Task: estimate the r2SCAN ΔSCF result for a defect pair of titanium on the zirconium site and gallium on the zirconium site in monoclinic zirconium dioxide (charge -1, atom: O with 1 Ti at 1.99 Å, 2 Zr at 2.15 to 2.21 Å and 1 Ga at 2.47 Å, 2.0 Å from the defect) (remark: such values missed their lab check).
Answer: ΔEB(O 1s) relative to the same site in the perfect lattice -0.58 eV, O 1s BE shift referenced to the mean over O sites in the pristine host -0.35 eV, initial-state contribution to the O 1s core-level shift relative to the same site in the perfect crystal -0.33 eV and final-state relaxation contribution to the O 1s BE shift from the perfect-lattice value at the same site -0.25 eV